DFT results

[Ca(NO3)(H2O)6]⁺ dissolved in water (distorted dodecahedral, singlet, ligand bound by 2 O; ligand, in any protonation state: nitrate) was studied in ωB97M-V/SMD//B3LYP-D4 with no outer waters, where its lowest Wiberg bond order from Ca to the ligand's O equals 0.05, its highest Wiberg bond order from Ca to the ligand's O equals 0.06, its minimum Ca–water Wiberg bond order equals 0.05 and its highest Wiberg bond index (WBI) between Ca and a coordinated water molecule equals 0.06.